Task: estimate the optB88-vdW//rev-vdW-DF2 result for the reaction CH2NH2* → CHNH2* + H* on Ru(10-11) (remark: not checked against measurements).
Answer: reaction energy with each species adsorbed separately -0.30 eV

Q: What does hybrid DFT (HSE06) give for interstitial Au in 2H-MoS2 [P63/mmc] (with the pure elements as reservoirs) (remark: a lower state may be missing; not checked against measurements)?
A: The energy of defect formation with the Fermi level at the gap centre is 2.64 eV, the equilibrium charge state for a mid-gap Fermi level is 1 e, the E_form at the VBM (q = +1) is 1.92 eV and the E_form at the VBM (q = -1) is 4.49 eV.

Task: estimate the hybrid DFT (HSE06) result for a substitutional nitrogen impurity (N_O) in amorphous In-Ga-Zn-O of composition In:Ga:Zn = 1:1:2 (mean over 3 sites with 1 In + 1 Ga + 2 Zn around the replaced O) (remark: a learned potential made the glass; not checked against measurements, and a related check on crystals missed).
Answer: charge-state transition level (+/−) referenced to the VBM 1.22 eV

Q: What does DFT (r2SCAN) give for an O atom (bonded to 4 In; to 3 In without the defect; 2.70 Å from the defect) at an O vacancy holding one H (charge +1; as H on metal; the missing O was bonded to 3 In; nearest metals In at 2.0 Å, In at 2.1 Å, In at 2.2 Å, In at 3.7 Å and In at 3.7 Å) in amorphous InGaO_x (In/Ga = 3/1) (remark: not checked against measurements; a learned potential made the glass; without the cell's charged background, about 0.2 eV higher per unit of positive charge; with the core hole its sign may differ)?
A: The O 1s binding energy shift without final-state effects, relative to the O average in the defect-free film is 0.32 eV and the initial-state O 1s core-level binding energy shift relative to the same atom in the defect-free structure is 0.36 eV.

Q: What does harmonic transition-state theory on r2SCAN+rVV10//rev-vdW-DF2 give for the decomposition CH3N* → CH2N* + H* over Si-terminated PtSi(011), indexed with b < a < c (remark: the same calculation in rev-vdW-DF2 missed its lab check on barriers; the surface itself rearranges)?
A: The log10 of the forward rate coefficient in s⁻¹ at 200 °C is 9.1, the log10 of the forward rate coefficient in s⁻¹ at 300 °C is 9.7 and the log10 of the forward rate coefficient in s⁻¹ at 400 °C is 10.2.

Task: estimate the HSE06 on r2SCAN geometries result for an In atom (bonded to 6 O; 2.57 Å from the defect) at interstitial H (charge +1; as a hydroxyl; nearest metals Ga at 2.4 Å, In at 2.6 Å, In at 2.6 Å, In at 2.9 Å and Ga at 3.2 Å) in amorphous mixed oxide of indium, gallium and zinc in the atomic proportions 4:1:1 (remark: such values missed their lab check, which had only other elements; a learned potential made the glass).
Answer: QCC C_Q for In-115 224 MHz

Q: What does r2SCAN ΔSCF on r2SCAN+rVV10 geometries give for a Mo atom (in Cl3HMoO; bonded to O and 3 Cl, and to O of the surface) of the adsorbed product of the step O-MoCl4* + H2O → O-MoCl3(OH)* + HCl (earlier: MoCl5 binds at O-H and loses Cl as HCl) on α-cristobalite SiO2(101) surface with 4.9 single silanol groups per nm² (0.61 nm⁻² coverage) (remark: not checked against measurements; the product may have lower forms; about the mean of a spin-split line; functionals disagree widely; less sure for a transition metal in a compound)?
A: The core-level Mo 3d5/2 binding-energy shift (relative to Mo bonded to 6 C in gaseous hexacarbonylmolybdenum) is 3.53 eV, the initial-state part of the Mo 3d5/2 shift (relative to Mo bonded to 6 C in gaseous hexacarbonylmolybdenum) is 4.00 eV and the final-state (screening) part of the Mo 3d5/2 shift (relative to Mo bonded to 6 C in gaseous hexacarbonylmolybdenum) is -0.47 eV.

Task: estimate the scalar-relativistic PBE0 result for an isolated pair of neutral Y and Hf atoms (lowest electronic state found, classical scattering by the repulsive part of the potential, by centre-of-mass energy) (remark: not checked against measurements).
Answer: momentum-transfer cross section at 100 eV 4.99 Å², momentum-transfer cross section at 300 eV 3.22 Å², momentum-transfer cross section at 1000 eV 1.83 Å² and momentum-transfer cross section at 3000 eV 1.02 Å²

Q: What does scalar-relativistic r2SCAN give for the P–Y pair (neutral atoms, isolated) (lowest electronic state found, head-on collision, vs. center-of-mass energy) (remark: not checked against measurements)?
A: The internuclear separation at closest approach for E = 1000 eV is 0.524 Å and the internuclear separation at closest approach for E = 3000 eV is 0.3487 Å.

Task: estimate the DFT (LDA) result for polar orthorhombic (Pca21) ZrO2 with V on 12.5% of the cation sites and compensating vacancies on 3.12% of the cation sites (stress-free, one quasi-random Zr27V4O64 cell, single domain, axis 1 the long one and 3 along the polarization as counted from fluorite) (remark: not checked against measurements).
Answer: piezoelectric modulus e33 -1.76 C m⁻², piezoelectric modulus e31 -1.49 C m⁻², piezoelectric modulus e32 -2.10 C m⁻², piezoelectric modulus e15 -0.20 C m⁻² and piezoelectric modulus e24 0.93 C m⁻²

Task: estimate the HSE06 + Boltzmann transport with a constant relaxation time result for Os4LaSb12 [Im-3, cubic] (after r2SCAN structural relaxation) (remark: the same calculation in r2SCAN missed its lab check on Hall coefficients for a constant mean free path).
Answer: normal Hall coefficient at 295 K (low field, negative for n-type conduction) 24.4 ×10⁻¹⁰ m³/C

Task: estimate the scalar-relativistic r2SCAN result for the Ar–Ti pair (neutral atoms, isolated) (lowest electronic state identified).
Answer: ε_HOMO(R = 0.5 Å) -5.30 eV, ε_HOMO(R = 0.6 Å) -5.32 eV, ε_HOMO(R = 0.7 Å) -5.67 eV, ε_HOMO(R = 0.8 Å) -4.60 eV, ε_HOMO(R = 0.9 Å) -4.43 eV and ε_HOMO(R = 1 Å) -4.19 eV

Q: What does hybrid DFT (HSE06) give for a pristine Si–O bond near the a-SiO2/a-InGaZnO4 interface (structural model 2) (0.8 Å into the amorphous SiO2 from interface 2, total charge 0, reaction: Si-O + H2O → Si-OH + H-O) (remark: one path at one site in one model; an end point may not be fully relaxed; more than one step, with one saddle converged; not checked against measurements)?
A: The energy at the top of the minimum-energy path relative to the unreacted neutral site and isolated H2O is 1.16 eV.

Q: What does harmonic transition-state theory on r2SCAN+rVV10//rev-vdW-DF2 give for the reaction Mo(N(CH3)2)* → Mo(CH3NCH2)* + H* on Si-terminated Mo5Si3(110) (remark: the same calculation in rev-vdW-DF2 missed its lab check on barriers; the barrier may be too low, as DFT didn't follow the whole path)?
A: The log10 of the forward rate coefficient in s⁻¹ at 200 °C is 4.8, the log10 of the forward rate coefficient in s⁻¹ at 300 °C is 6.2, the log10 of the forward rate coefficient in s⁻¹ at 400 °C is 7.2 and the log10 of the backward rate constant in site⁻¹ s⁻¹ at 300 °C and unit coverages is 7.9.

Task: estimate the PBEsol ΔSCF on r2SCAN+rVV10 geometries result for an O atom (bonded to C, and to 2 Mo of the surface) of intact adsorbed MeCHO on O-covered Mo(110) (0.50 ML, threefold sites, 2×1) (0.89 nm⁻² coverage) (remark: not checked against measurements).
Answer: core-level O 1s binding-energy shift (relative to O bonded to C in gaseous MeCHO, after adding the adsorbate-free surface's work function) -2.03 eV

Task: estimate the r2SCAN on HSE06 geometries result for Hf-site Si next to a vacant O site in monoclinic hafnium dioxide (charge +1, spin 1/2, on the O site with 3 Hf at a mean 2.08 Å, about C1 symmetry, nucleus: O with 3 Hf at 2.04 to 2.11 Å, 3.53 Å from the atom with the most spin) (remark: this charge is never the stable one; in a test radical the isotropic part was over 25% off the all-electron value).
Answer: ¹⁷O hyperfine coupling (Axx + Ayy + Azz)/3 -16.1 MHz and anisotropic ¹⁷O hyperfine coupling constant b (A∥ = a + 2b) -4.24 MHz

Task: estimate the HSE06 on r2SCAN geometries result for an In atom (bonded to 5 O and 1 H; to 5 O without the defect; 1.97 Å from the defect) at an O vacancy holding one H (charge +1; as H on metal; the missing O was bonded to 2 In and 2 Ga; nearest metals Ga at 2.1 Å, In at 2.2 Å, In at 2.2 Å, Ga at 2.4 Å and In at 3.5 Å) in amorphous mixed oxide of indium, gallium and zinc in the atomic proportions 3:2:1 (remark: such values missed their lab check, which had only other elements; a learned potential made the glass).
Answer: QCC C_Q for In-115 -222 MHz

Q: What does r2SCAN with half a core hole give for an O atom (neighbours Ga at 1.87 Å (which has 4 O), Ga at 2.04 Å (4 O), In at 2.16 Å (4 O); 1.81 Å from the defect) at an O vacancy (charge +2; the missing O was bonded to 3 In and 1 Ga; nearest metals Ga at 2.1 Å, In at 2.3 Å, In at 2.6 Å, In at 2.6 Å and Ga at 3.3 Å) in amorphous InGaZnO4 with a low mass density of 5.53 g cm⁻³ (spectral broadening 1 eV, measured ZnO peak used as the energy calibration standard) (remark: such values missed their lab check; a learned potential made the glass; includes a lasting rearrangement of the glass)?
A: The oxygen K-edge XAS onset (0.25 Mb cross-section threshold) is 531.94 eV, the normalized first moment of the O K-edge XAS spectrum over 528–548 eV is 538.47 eV, the oxygen K-edge absorption peak energy (1st of 3 peaks) is 533.5 eV, the O K-edge NEXAFS peak energy (2nd peak out of 3) is 537.8 eV and the oxygen K-edge NEXAFS peak position (3rd peak out of 3) is 542.8 eV.

Q: What does LAK on r2SCAN geometries give for an O atom (bonded to 4 Zn; 3.61 Å from the defect) at interstitial H (charge +1; as a hydroxyl; nearest metals Zn at 2.4 Å, Zn at 2.4 Å, Zn at 2.4 Å, Zn at 2.5 Å and Zn at 2.5 Å) in amorphous InZnO_x (In/Zn = 1/5) (remark: such values missed their lab check; a learned potential made the glass)?
A: The ¹⁷O quadrupolar coupling constant C_Q is -2.42 MHz.

Q: What does DFT (r2SCAN) give for Al/W co-substituted ZrO2 (monoclinic, P21/c) with cation fractions of 6.25% and 3.12%, respectively (zero pressure, one Zr29Al2WO64 SQS) (remark: not checked against measurements)?
A: The mean high-frequency relative permittivity is 4.82.

Task: estimate the r2SCAN+rVV10 result for w-GaN:Lu with Lu at 33.3% of cation sites (fully relaxed, one Ga32Lu16N48 SQS, lowest unconstrained polarization switching pathway found for 48 f.u.) (remark: not checked against measurements).
Answer: ΔEsw (switching barrier) 71.9 meV per formula unit

Task: estimate the r2SCAN+rVV10 result for W(NtBu)2(NMe2)2 adsorbed on Si(111), with one CH3 on each top Si atom (adsorbed without dissociation, 0.65/nm²).
Answer: surface deformation energy 0.00 eV, molecular deformation energy on adsorption 0.01 eV, interaction energy between the distorted adsorbate and distorted surface -0.63 eV and nonlocal vdW term of the adsorption energy -0.52 eV

Task: estimate the RPBE result for a single Rh adatom at a B step (with a triangular microfacet), with Ge in every second site of its edge, of Rh(111) (remark: the same calculation in r2SCAN+rVV10 missed its lab check on metal adatoms; the adatom is metastable, as it's lower once it enters or rearranges the surface; the added element's arrangement is assumed).
Answer: adsorption energy at the step foot, relative to the free atom (negative = bound) -4.386 eV

Task: estimate the rev-vdW-DF2//r2SCAN+rVV10 result for rearranged, initially bare β-Si3N4(0001) with 2.7 N/nm² each replaced by 3 Cl (lateral cell area of 1.50 nm²) (remark: a rebuilt layer, which a real surface needn't reach).
Answer: ΔV_vac relative to the unmodified surface, referenced to the bulk-like potential in the slab interior 0.07 eV

Task: estimate the PBEsol + Boltzmann transport with electron-phonon scattering result for Heusler Ga2RhLi (remark: the same calculation in r2SCAN missed its lab check on Hall coefficients for a constant mean free path).
Answer: normal Hall coefficient at 295 K (low field, negative for n-type conduction) 0.824 ×10⁻¹⁰ m³/C and 295 K carrier Hall mobility (phonon scattering only) 5.1 cm2/V·s

Task: estimate the scalar-relativistic PBE0 result for the Kr–Ag pair (neutral atoms, isolated) (lowest electronic state found, relative to the separated-atom limit) (remark: not checked against measurements).
Answer: energy relative to the separated atoms at R = 0.7 Å 837.0 eV, energy relative to the separated atoms at R = 0.8 Å 515.2 eV, energy relative to the separated atoms at R = 0.9 Å 315.5 eV, energy relative to the separated atoms at R = 1 Å 195.1 eV, energy relative to the separated atoms at R = 1.1 Å 123.4 eV and energy relative to the separated atoms at R = 1.2 Å 79.84 eV

Q: What does PBEsol + spin-orbit coupling + Landauer transport give for the fcc Ir(001) / 6.8 C atoms per nm² / fcc Ir(001) junction (listed from the bottom up, close-packed rows parallel) (remark: the same calculation in r2SCAN missed its lab check on sharp joins of pure metals; an idealized interface)?
A: The specific resistance is 0.294 fΩ m², the R̄ is 36.3 % and the area-normalized Landauer conductance is 1.235 ×10¹⁵ S/m².

Task: estimate the ωB97M-V//ωB97X-D3(BJ) result for the TiBr3 + CH3Br abstraction channel of the gas-phase TiBr4 + CH3 reaction.
Answer: Eckart transmission coefficient for the highest-energy transition state at 100 °C 1.2, Eckart transmission coefficient for the highest-energy transition state at 200 °C 1.1, Eckart transmission coefficient for the highest-energy transition state at 300 °C 1.1 and Eckart transmission coefficient for the highest-energy transition state at 400 °C 1.1

Task: estimate the ωB97X-D3(BJ) result for gaseous TiCl(OH)2 (name: chlorodihydroxotitanium).
Answer: interatomic distance d(Ti-Cl) 2.240 Å, distance between the central Ti atom and a coordinating O atom 1.785 Å, chlorine–titanium–oxygen angle 119 degrees and angle between two Ti–O bonds 121 degrees

Task: estimate the PBEsol + defect scattering theory result for an Al self-interstitial in AlRe2 [I4/mmm, tetragonal] (remark: not checked against measurements; a host atom left its site as it relaxed; spin-orbit coupling would change it).
Answer: average residual resistivity per at.% over crystal directions, dilute limit 20.2 μΩ cm per at.%

Q: What does ωB97M-V//ωB97X-D3(BJ) give for gaseous MoOBr3⁻ (anion of: tribromooxomolybdenum)?
A: The 2S+1 (ground state) is 3.

Q: What does scalar-relativistic CCSD(T) give for the Re–Pb pair (neutral atoms, isolated) (lowest electronic state found, head-on collision, vs. center-of-mass energy) (remark: not checked against measurements)?
A: The internuclear separation at closest approach for E = 300 eV is 1.041 Å.